| crystal | method | density of states within about 0.4 eV of the Fermi energy [states/eV per atom] |
|---|---|---|
| C11b molybdenum digermanide | PBEsol | 0.274 |